Ca2Mg2TaNbN6 (space group C2) (1 + 1 superlattice) was studied in r²SCAN, where its calculated band gap equals 1.66 eV. NbFeCo4 intermetallic (space group No. 216) was studied in PBEsol, where its formation energy equals -0.10 eV/atom.